Calculated properties

Task: estimate the r2SCAN result for PdPtCoTe6 (P312, #149) (remark: doubtful: it includes the strain energy of another functional's geometry).
Answer: E_form -0.32 eV atom⁻¹